First-principles data

Compound & Space group & System & Functional & Remark & Result \\
\hline
AlB2-type VB2 & P6/mmm & on the lattice of MnB2 & GGA-PBEsol & - & density of states within about 0.4 eV of the Fermi energy 0.356 states/eV per atom \\
Y$_{4}$RuNi$_{3}$ & I4/mmm & (001) biaxial strain, ε = +1.5% & GGA-PBEsol & - & density of states within about 0.4 eV of the Fermi energy 0.626 states/eV per atom; energy relative to the unstrained structure 4.056 meV/atom; mean biaxial stress (tension positive) 2.486 GPa \\
Ta3ReS6Se2 & Imm2 & - & mBEEF & - & density of states within about 0.4 eV of the Fermi energy 0.356 states/eV per atom \\
Ta2WFe & P4/mmm & spins alternating (001) planes & HSE & - & density of states within about 0.4 eV of the Fermi energy 0.579 states/eV per atom; largest atomic spin magnetic moment 2.293 μ_B \\
Zr$_{4}$VMo$_{5}$Ir$_{2}$ & Amm2 & shear strain of +2.4% between the [100] and [001] directions & r²SCAN & - & density of states within about 0.4 eV of the Fermi energy 0.761 states/eV per atom; energy relative to the unstrained structure 2.027 meV/atom; shear stress σ$_{s}$ 1.539 GPa \\
HfNi$_{6}$Ge$_{6}$ & P6/mmm & (0001) biaxial strain, ε = +0.75% & r²SCAN & - & density of states within about 0.4 eV of the Fermi energy 0.549 states/eV per atom; energy relative to the unstrained structure 1.388 meV/atom; mean biaxial stress (tension positive) 2.208 GPa \\
VPt$_{2}$S$_{6}$ & R$\bar{3}$ & spin polarization neglected & r²SCAN & - & density of states within about 0.4 eV of the Fermi energy 0.761 states/eV per atom \\
Pd$_{4}$Cd$_{3}$ & R$\bar{3}$ & - & HSE & - & density of states within about 0.4 eV of the Fermi energy 0.295 states/eV per atom \\
ordered Hf$_{0.5}$Zr$_{0.5}$Pd$_{6}$In & I4/mmm & - & GGA-PBEsol & - & density of states within about 0.4 eV of the Fermi energy 0.458 states/eV per atom; Voigt–Reuss–Hill shear modulus 73.94 GPa; aggregate Young's modulus Y (VRH) 195.6 GPa; second-order elastic constant C$_{11}$ 300.1 GPa; second-order elastic constant C$_{12}$ 102.3 GPa; second-order elastic constant C$_{13}$ 151.8 GPa \\
Ca$_{2}$CoCuO$_{4}$ & Immm & ordered, space group Immm, 100% unlike pairs & HSE & - & density of states within about 0.4 eV of the Fermi energy 0.067 states/eV per atom; electron spin polarization in an energy window around E$_{F}$ -96.24 %; largest atomic spin magnetic moment 2.579 μ_B \\
CoNiSi$_{4}$ & Pmmn & (100)-plane biaxial strain: +3%, cell clamped out of plane & WC & - & density of states within about 0.4 eV of the Fermi energy 0.237 states/eV per atom; energy relative to the unstrained structure 27.61 meV/atom; mean biaxial stress (tension positive) 10.41 GPa \\
Pd$_{12}$CuSn$_{3}$ & P4/mmm & - & r²SCAN & doubtful: the average over energy may be far from the value at the Fermi level itself, and can even change the other way & density of states within about 0.4 eV of the Fermi energy 0.659 states/eV per atom \\
NiO & Fm-3m & no spin & DFT-LDA & - & density of states within about 0.4 eV of the Fermi energy 0.974 states/eV per atom \\
PbNb$_{6}$S$_{16}$ & Amm2 & - & GGA-PBEsol & - & density of states within about 0.4 eV of the Fermi energy 0.353 states/eV per atom \\
CrPt$_{5}$P & P4/mmm & two-up, one-down spin sequence & AM05 & - & density of states within about 0.4 eV of the Fermi energy 0.796 states/eV per atom; electron spin polarization in an energy window around E$_{F}$ 21.03 %; largest atomic spin magnetic moment 2.987 μ_B; E − E(FM start) 85.58 meV per Cr atom \\
WCo$_{4}$NiSi$_{9}$ & R3m & -3.6% strain applied along the [1$\bar{1}$00] axis & r²SCAN+rVV10 & - & density of states within about 0.4 eV of the Fermi energy 0.320 states/eV per atom \\